Calculated properties

With r2SCAN+rVV10, we obtain for NaB2F7 (P1) a formation energy of -3.1 eV atom⁻¹.

With DFT (LDA), we obtain for Ca2TaN3 (C2/m) a net spin moment of 0.0 Bohr magnetons per atom.

With r2SCAN+rVV10, we obtain for TiSi2O6 (C2/c) a formation energy of -3.1 eV atom⁻¹.

With DFT (r2SCAN), we obtain for SnNb2O6 (tin niobate) (R3) a calculated energy band gap of 2.5 eV. In the lab, SnNb2O6 (C2/c) shows an optical gap of 2.3 eV (powder, diffuse reflectance).